{"compound": "MgLa4V3O12", "space_group": "P-1", "method": "r2SCAN meta-GGA", "magnetization M [μ_B/atom]": 0.15}
{"compound": "rhombohedral SrV2B2O7", "space_group": "R32", "method": "r2SCAN meta-GGA", "magnetization M [μ_B/atom]": 0.00}
{"compound": "rhombohedral MnSe", "space_group": "R-3m", "method": "r2SCAN meta-GGA", "magnetization M [μ_B/atom]": 0.00}
{"compound": "hexagonal Cr3Fe3Sn2", "space_group": "P-6m2", "method": "revTPSS", "magnetization M [μ_B/atom]": 0.89}
{"compound": "orthorhombic MgHfFe2Pt2", "space_group": "Imm2", "system": "(001) in-plane biaxial strain of +2%", "method": "DFT (PBE)", "magnetization M [μ_B/atom]": 0.82}
{"compound": "trigonal Ge2V2Te5", "space_group": "P-3m1", "system": "-1.5% equibiaxial strain in (0001), other strain components zero", "method": "rVV10", "magnetization M [μ_B/atom]": 0.46}
{"compound": "tetragonal Co4Al3Fe", "space_group": "P4/mmm", "system": "P4/mmm ordering, 33% unlike pairs", "method": "DFT-LDA", "magnetization M [μ_B/atom]": 0.66}
{"compound": "orthorhombic K2CoC2O6", "space_group": "Fdd2", "method": "PBE+U", "magnetization M [μ_B/atom]": 0.27}
{"compound": "monoclinic TaVSe5", "space_group": "P2/m", "method": "HSEsol", "magnetization M [μ_B/atom]": 0.10}
{"compound": "double perovskite Ba2NiMoO6", "system": "at 4 GPa", "method": "LDA+U", "magnetization M [μ_B/atom]": 0.20}
{"compound": "orthorhombic Cd2CrPO6", "space_group": "Cmcm", "method": "r2SCAN meta-GGA", "magnetization M [μ_B/atom]": 0.00}
{"compound": "tetragonal La2AuCoSb4", "space_group": "P-4m2", "system": "(001) in-plane biaxial strain of -0.75%", "method": "DFT-LDA", "magnetization M [μ_B/atom]": 0.21}
{"compound": "trigonal NbCrMo4N6", "space_group": "P3m1", "method": "DFT (PBEsol)", "magnetization M [μ_B/atom]": 0.00}
{"compound": "trigonal Co2PdNi3", "space_group": "P3m1", "system": "-4.5% equibiaxial strain in (0001), other strain components zero", "method": "DFT (PBEsol)", "magnetization M [μ_B/atom]": 0.90}
{"compound": "monoclinic CsCrP2Te7", "space_group": "C2", "system": "[100] axis strained by +2%, remaining dimensions unchanged", "method": "DFT (PBE)", "magnetization M [μ_B/atom]": 0.27}
{"compound": "cubic Mn3Ni4ZnO12", "space_group": "Im-3", "method": "r2SCAN meta-GGA", "magnetization M [μ_B/atom]": 0.75}
{"compound": "monoclinic NbTi3O8", "space_group": "C2/m", "method": "revTPSS", "magnetization M [μ_B/atom]": 0.06}
{"compound": "triclinic CoZnTi2O6", "space_group": "P1", "method": "PBE+U", "magnetization M [μ_B/atom]": 0.30}
{"compound": "hexagonal WVS4", "space_group": "P-6m2", "system": "(0001) in-plane biaxial strain of -3%", "method": "LDA (VWN)", "magnetization M [μ_B/atom]": 0.00}
{"compound": "rhombohedral Mn2ZrTiO6", "space_group": "R3", "method": "DFT (PBEsol)", "remark": "not the ground state", "magnetization M [μ_B/atom]": 1.00}
{"compound": "tetragonal Ba2TaOsO6", "space_group": "P4/mmm", "method": "DFT (PBEsol)", "remark": "doubtful", "magnetization M [μ_B/atom]": 0.04}
{"compound": "orthorhombic MnFeCo3Pt3", "space_group": "Pmmm", "method": "DFT (PBE)", "magnetization M [μ_B/atom]": 1.27}
{"compound": "orthorhombic TaVS5", "space_group": "Pmm2", "system": "at 9 GPa", "method": "DFT-LDA", "magnetization M [μ_B/atom]": 0.00}
{"compound": "tetragonal Mn3Fe2Ni5", "space_group": "P4/mmm", "method": "WC", "magnetization M [μ_B/atom]": 2.03}